Compound	Symmetry	Functional	Net magnetic moment [μB per atom]
EuBiW2O9	Pnma	HSEsol	0.46